## Sc2ZrO4S (P63/mmc, hexagonal)
PBE results
net magnetic moment: 0.00 μB per atom

## K2LiYH5 (P4/nmm, tetragonal)
PBE results
net magnetic moment: 0.00 μB per atom

## Mn2Ni3P3 (I4/mmm)
r2SCAN+rVV10 results
net magnetic moment: 0.00 μB per atom

## N2S5O4I4 (C2, monoclinic)
r2SCAN+D3 results
net magnetic moment: 0.00 μB per atom

## potassium tetrabromopalladate (P4/mmm, tetragonal)
PBE results
net magnetic moment: 0.00 μB per atom

## Cs2Se (P4/nmm)
r2SCAN+rVV10 results
net magnetic moment: 0.00 μB per atom

## BaPa2O6 (P63/mcm)
r2SCANh results
net magnetic moment: 0.00 μB per atom

## Cs2HgPb (Cmcm, orthorhombic)
PBE results
net magnetic moment: 0.00 μB per atom